Calculated properties

DFT-PBEsol gives an isolated 2.94 nm thick (100) slab of cobalt [Fm-3m, no. 225] (17-monolayer film, J ∥ [011], 300 K) (remark: not checked against measurements; a lower magnetic state may have been missed) a ballistic conductance per width of 54.9 G₀/nm, a ballistic conductance per cross-sectional area of 1.44 ×10¹⁵ S/m², a ratio to the bulk's ballistic conductance per area of 0.869, a ratio to the bulk's conductivity (at the same constant relaxation time) of 0.837 and a share of the ballistic conductance in the majority spin channel of 36 %.

hybrid DFT (HSE06) gives the V<sub>Ge</sub>-F<sub>i</sub> associate in diamond-cubic germanium (global-minimum configuration found for each charge state) a change in formation energy at a hydrostatic volume change of -1.5% (charge +1, Fermi level at the valence band top) of -22 meV, a change in formation energy at a hydrostatic volume change of +1.5% (charge +1, Fermi level at the valence band top) of 4 meV, a change in formation energy at -1% strain under uniaxial stress along [110] in the most favourable orientation (charge +1, Fermi level at the valence band top) of -48 meV and a change in formation energy at +1% strain under uniaxial stress along [110] in the most favourable orientation (charge +1, Fermi level at the valence band top) of -7 meV.

DD-r²SCAN gives Zr on Sc's site in cubic Sc2O3 [Ia-3] (on the Sc site with 6 O neighbours at a mean 2.12 Å, net spin 1 μB at charge 0 and 0 μB at charge -1) (remark: one charge is never the lowest (negative U); such values missed their lab check) an emission width at 0 K (hole capture at charge -1) of 0.57 eV.

DFT (r2SCAN) gives F at the Cu(111)/α-quartz SiO<sub>2</sub>(0001) coincidence interface with O-terminated SiO<sub>2</sub> (solute replacing Cu, d = 0.2 Å from the interface plane, solute density 1/0.66 nm⁻², coincidence cell 4:1, twist 0°, ε(SiO<sub>2</sub>) = 2.8%, 2.8%) (remark: not checked against measurements; an idealized interface, with no sites tried inside the SiO2; the solute relaxes over 1 Å off that site) a segregation energy from a substitutional site in bulk Cu (negative if bound) of -1.87 eV.

DFT (r2SCAN) predicts that an O atom (bonded to 3 Ga; 3.00 Å from the defect) at an O vacancy (charge +2; the missing O was bonded to 3 Ga; nearest metals Ga at 2.3 Å, Ga at 2.3 Å, Ga at 2.5 Å, Ga at 3.1 Å and Ga at 3.1 Å) in glassy Ga<sub>2</sub>O<sub>3</sub> (remark: not checked against measurements; a learned potential made the glass; without the cell's charged background, about 0.2 eV higher per unit of positive charge; with the core hole its sign may differ) has an initial-state O 1s binding-energy shift (relative to its element's mean in the defect-free film) of 0.07 eV and an initial-state O 1s binding-energy shift (relative to the same atom without the defect) of 0.40 eV.

r²SCAN ΔSCF on r²SCAN+rVV10 geometries predicts that a Si atom (in Cl3Si; bonded to 3 Cl, and to S of the surface) of reacted SiCl4 (split into Cl3Si (on S and Zn) and Cl (on Zn)) on bare zinc-blende ZnS(110) (surface coverage 0.82 nm⁻²) (remark: its lab check passed, but had no case like this; other products may be lower) has a core-level Si 2p3/2 binding energy (from the vacuum level of the adsorbate-free surface, calibrated to one measured line) of 108.07 eV.

r²SCAN with a full core hole gives an O atom (neighbours Zn at 1.90 Å (which has 4 O), Zn at 1.98 Å (4 O), Zn at 1.98 Å (4 O), Zn at 2.03 Å (4 O)) in amorphous GaZnO_x (Ga/Zn = 1/2) (quenched structure 4, no defects, broadening of 1 eV, energy axis shifted so the ZnO peak matches experiment) (remark: not checked against measurements; a learned potential made the glass) a peak cross-section of the O K-edge absorption (1st of 3 peaks) of 1.16 Mb, a peak cross-section of the O K-edge absorption (2nd of 3 peaks) of 0.47 Mb and a peak cross-section of the O K-edge absorption (3rd of 3 peaks) of 0.36 Mb.

DFT (r2SCAN) gives an O atom (bonded to 2 In and 2 Zn; 3.40 Å from the defect) at an O vacancy (charge 0; the missing O was bonded to 1 In and 3 Zn; nearest metals In at 1.5 Å, Zn at 1.9 Å, Zn at 2.2 Å, Zn at 2.9 Å and Zn at 3.3 Å) in amorphous InZnO_x (In/Zn = 1/1) (remark: not checked against measurements; a learned potential made the glass; with the core hole its sign may differ) an initial-state O 1s binding-energy shift (relative to its element's mean in the defect-free film) of 0.05 eV and an initial-state O 1s binding-energy shift (relative to the same atom without the defect) of -0.26 eV.

hybrid DFT (HSE06) gives Ni<sub>Al</sub> in GaAlSb<sub>2</sub> [P-4m2, no. 115] (ordered phase of the alloy) (remark: a charge may not be stable; this method missed its lab check) a lowest stable charge of -2 e.

hybrid DFT (HSE06) gives Tc on Hf's site in monoclinic HfO2 [P21/c] (charge +1, spin 1, about C1 symmetry, nucleus: O with 1 Tc at 1.93 Å and 2 Hf at 2.14 to 2.20 Å, 1.93 Å from the atom with the most spin) an isotropic ¹⁷O hyperfine coupling a of -4.77 MHz, an axial ¹⁷O hyperfine coupling b (A∥ = a + 2b) of -5.37 MHz, a quadrupole coupling eQVzz/h of ¹⁷O of -4.34 MHz, a field-gradient asymmetry η of 0.50, a net spin on the atom (in its Voronoi cell) of 0.082 electrons and a net s spin on the atom (in its PAW sphere) of 0.001 electrons.

PBEsol on r²SCAN geometries predicts that Si interstitial in a-Ru<sub>50</sub>Ti<sub>50</sub> (atom relaxed after insertion at the largest voids, unweighted mean over sites) (remark: not checked against measurements; a learned potential made the glass; the glass settled further at some sites) has a solution energy (against bulk Si) of -1.31 eV.

DFT (r2SCAN) gives Os on W's site in W [Im-3m] (remark: not checked against measurements) a solution energy (against bulk Os) of 0.76 eV.

RPBE//rev-vdW-DF2 predicts that CH<sub>3</sub>CH(CH<sub>3</sub>)OH(ads) → CH<sub>3</sub>CH(CH<sub>3</sub>)O(ads) + H(ads) on acetylacetonate-covered Mo(110) (2.3 ligands/nm²) (1.75 nm² cell, acac: acetylacetonate) (remark: the layer has a lower arrangement that the search missed; the reactant is unbound in this method, so this means little) has an activation barrier from the adsorbed reactant of 0.11 eV.

G0W0@ωB97X-D3(BJ)//ωB97X-D3(BJ) predicts that gaseous BCl(PH3) (name: chloro(phosphine)boron) (remark: not checked against measurements; a ground state's spin is unsure) has a binding energy of occupied level 6 (counted from the highest, with levels of like energy grouped) of 20.8 eV and a binding energy of occupied level 7 (counted from the highest, with levels of like energy grouped) of 26.8 eV.

r²SCAN+rVV10 + transition-state theory with a kT/h prefactor gives a normal Si-O bond close to the Si(001)/HfO<sub>2</sub> interface (0.1 Å into the Si from interface 2, the lower (001) face of Si against HfO2, total charge 0, reaction: Si-O + H2 → Si-H + H-O) (remark: one path at one site in one model; the products have a lower arrangement; not checked against measurements) a log10 of the zero-point-corrected reverse rate per second (at 125 °C) of 6.0 and a log10 of the zero-point-corrected reverse rate per second (at 400 °C) of 9.0.

LDA on r²SCAN+rVV10 geometries predicts that a polar o-phase (Pca21) Hf<sub>0.5</sub>Zr<sub>0.5</sub>O<sub>2</sub> (111) layer between two grounded Pt (111) contacts (6 cation planes thick, ordered alloy, fcc Pt strained to fit the film, abrupt single-domain model, polarization counted from cubic fluorite, with 1 O removed for each outermost cation at its top interface, polarized away from the top interface) (remark: not checked against measurements; an electrode reconstructed in the reference capacitor) has a shift of the top interface's electron barrier from the stoichiometric interface's of -0.68 eV.

LAK on r²SCAN geometries predicts that an O atom (bonded to 1 In, 2 Ga and 1 Zn at 1.91 to 2.15 Å) in a-InGaZnO (In:Ga:Zn = 2:3:1) (defect-free, melt-quenched sample 5) (remark: such values missed their lab check; a learned potential made the glass) has a quadrupole coupling C_Q of ¹⁷O of -2.20 MHz.

r²SCAN+rVV10//rev-vdW-DF2 gives the elementary step SiH<sub>3</sub>Cl* → SiH<sub>2</sub>Cl* + H* on the Ni/Si-terminated NiSi(111) surface precovered by 1.9 Me-amd nm⁻² (1.54 nm² cell, Me-amd: N,N'-dimethylacetamidinate) (remark: the same calculation in rev-vdW-DF2 missed its lab check on clean surfaces' barriers; the layer rearranges into a higher form than its reference, and a lower one may exist; the search may have missed a lower arrangement of the layer; the barrier may be too low, as DFT didn't follow the whole path; getting through the layer probably has a higher barrier; the clean surface's cell may differ in width; the clean surface's value is doubtful; it binds differently on the clean surface) an energy of the transition state less that on the clean surface, both relative to the gas of -0.15 eV.

PBE0-D3(BJ)//ωB97X-D3(BJ) gives gaseous Zr(OMe)4(SMe2) (name: (dimethyl sulfide)tetramethoxozirconium) (remark: not checked against measurements) a vertical ionization energy of 8.33 eV and an adiabatic ionization energy of 7.66 eV.

DFT (r2SCAN) predicts that chromium on a hafnium site at an I2-type (0001) stacking fault in hafnium [P6<sub>3</sub>/mmc, no. 194] has a distance from Cr to its nearest atom (on the site nearest the fault plane) of 3.124 Å, a distance from Cr to its nearest atom (far from the fault) of 3.088 Å and a relaxation volume (far from the fault) of -5.9 Å³.

r²SCAN ΔSCF on r²SCAN+rVV10 geometries gives an O atom (in C4H10GaO3; bonded to 2 O) of the adsorbed product of the step O-GaEt2* + O3 → O-GaEt(OOOEt)* (earlier: GaEt3 binds at O-H and loses Et as C2H6) on α-cristobalite SiO2(101) with 4.9 single silanols per nm² (coverage 0.61 per nm²) (remark: not checked against measurements; the product may have lower forms; less sure, as electrons probably drifted into a level that the hole pulls down) a core-level O 1s binding-energy shift (relative to O bonded to 2 O in gaseous O3) of -7.39 eV and a final-state (screening) part of the O 1s shift (relative to O bonded to 2 O in gaseous O3) of -2.21 eV.

DFT (r2SCAN) predicts that the fluorine-on-oxygen substitutional defect in InGaZnO<sub>4</sub> (amorphous) (+1 charge state, F as fluoride coordinated to two Zn atoms at 1.93 and 2.06 Å) (remark: a learned potential made the glass) has a highest harmonic wavenumber of the defect's atoms, with the host held of 393 cm-1 and a Bader charge of that F of -0.78 e.

RPBE on r²SCAN+rVV10 geometries predicts that (001)-oriented polar orthorhombic Hf<sub>0.5</sub>Zr<sub>0.5</sub>O<sub>2</sub> (space group Pca2_1) between short-circuited (110)-oriented molybdenum electrodes (8 cation planes thick, ordered alloy, bcc Mo strained to fit the film, abrupt single-domain model, polarization counted from cubic fluorite, with Sr in place of all the outermost cations and 1 O removed for each outermost cation at its top interface, polarized away from the top interface) (remark: not checked against measurements) has a shift of the top interface's electron barrier from the stoichiometric interface's of 0.66 eV.

r²SCAN+rVV10 predicts that the reaction Si-C + H2 → Si-H + H-C of one molecule with one Si-C bond in hydrogenated amorphous silicon carbonitride (a-SiCN:H, 21 at.% H, Si<sub>46</sub>N<sub>32</sub>C<sub>26</sub>H<sub>28</sub> cell) (at a representative 1.96 Å Si–C bond, with the attacked Si coordinated by 3 N and 1 C, and the leaving C by 4 Si at 111°, 122° and 127° to that bond) (remark: barely checked against measurements; the glass is a bond-switching model; other bonds change too; this glass's gap and easiest reactions may be those of defects; probably about 0.2 eV too low, to judge by coupled cluster on molecules) has a transition-state energy (relative to the free gas and the empty glass) of 2.49 eV and an activation barrier (from the molecule's lowest state beside the bond) of 2.39 eV.

r²SCAN+rVV10 predicts that the etch step (*Ge)(*Si)(*SiF)GeF + F(g) → (*Si)(*SiF)GeF2 + *Ge• (F• breaking the Ge-Ge back bond) on Si<sub>0.5</sub>Ge<sub>0.5</sub>(100) 2×1 with a single F bonded to each dimer atom (at a site where one Ge atom starts bonded to F at 1.74, Si at 2.40, Si at 2.47, Ge at 2.44 Å, 1.22 nm² cell) (remark: its electronic state is in doubt; one random arrangement of the alloy) has a zero-point correction to the reaction energy (from the separated reactants to the product) of 0.04 eV.

DFT (r2SCAN) predicts that polar orthorhombic (Pca21) ZrO2 with Y on 3.12% of the cation sites and Cl on 1.56% of the anion sites (stress-free, one quasi-random Zr31YO63Cl cell, uniform polarization reversal through the tetragonal structure) (remark: the same calculation in r2SCAN+rVV10 missed its lab check; real films switch at far lower fields) has an intrinsic coercive field from the path's steepest slope (forward) of 10.6 MV/cm and an intrinsic coercive field from the path's steepest slope (backward) of 9.8 MV/cm.

ωB97X-D3(BJ) gives the gas-phase reaction Ru(cyclo[CHCHCHCHN])(EtCp) + Si(CH3)(OSiH3)3 → Ru(cyclo[CHCHCHCHN])(CH3) + Si(OSiH3)3(cyclo[C(CH2CH3)CHCHCHCH]) (second reactant: a molecular model of a methyl; surface modeled: a low-k organosilicate) a Ru-C distance (new bond in the first product) of 2.03 Å, a Ru-C Mayer bond order (new bond in the first product) of 0.99, a Hirshfeld charge on the Ru in the first product of 0.39 e, a Si-C distance (new bond in the second product) of 1.88 Å, a Si-C Mayer bond order (new bond in the second product) of 0.92 and a Hirshfeld charge on the Si at the reaction site in the second product of 0.55 e.

spin-polarized r²SCAN+rVV10 on geometries relaxed without spin gives (001)-oriented polar orthorhombic Hf<sub>0.5</sub>Zr<sub>0.5</sub>O<sub>2</sub> (space group Pca2_1) between short-circuited (0001)-oriented titanium electrodes (8 cation planes thick, ordered alloy, hcp Ti strained to fit the film, abrupt single-domain model, polarization counted from cubic fluorite, polarized from bottom to top, with one O moved from the film's outermost layer into the electrode at the top interface, one per 79 Å², neutral cell) (remark: the same calculation in r2SCAN+rVV10 missed its lab check; the film became distorted at an interface) an energy to move that O into the electrode of -0.56 eV.

HSE06 (partly with r²SCAN force constants) + T-matrix gives Cl<sub>i</sub> in 3C-silicon carbide (charge state +1) (remark: not checked against measurements; the defect's scattering is probably a little low; a charged defect's resonance can depend on the cell's size; from a small supercell, whose images affect the defect strongly) a lowest resonant phonon-scattering frequency (sharp or broad, from the scattering phase shifts) of 4.6 THz.

ωB97M-V/SMD//B3LYP-D4 predicts that aqueous H<sub>2</sub>O<sub>2</sub> oxidation, with HF participating, of the Ge–Si bond in a cluster mimicking SiGe (GeH(OH)<sub>2</sub>-SiH<sub>3</sub>) (+3 explicit H2O, [etchant] = 1 mol/L, preassociated, alternative to the lowest path, stepwise oxidation) (remark: this method missed its lab check; ωB97M-V's barriers for Ge and SiGe are far above those from measured etch rates) has a Gibbs energy barrier at 25 °C (largest rise from the reactants or any minimum reached first) of 79.3 kJ/mol.

DD-RSH-CAM gives C<sub>O</sub> in α-alumina [R-3c, no. 167] a distance from the C atom to its nearest neighbour, O (charge +6) of 1.14 Å, a displacement of the C atom from the lattice site (charge +6) of 2.13 Å, a distance from the C atom to its nearest neighbour, O (charge +5) of 1.23 Å and a displacement of the C atom from the lattice site (charge +5) of 1.71 Å.

LDA on r²SCAN+rVV10 geometries predicts that a wurtzite-phase Al<sub>0.67</sub>Sc<sub>0.33</sub>N (0001) layer between two grounded Ru (0001) contacts (8 cation planes thick, ordered alloy with zigzag chains of the rarer cation, hcp Ru strained to fit the film, abrupt single-domain model, with 1/3 N added for each outermost cation at its top interface, polarized toward the top interface) (remark: not checked against measurements) has an out-of-plane electric field in the film (negative if it opposes the polarization) of 2.7 MV/cm.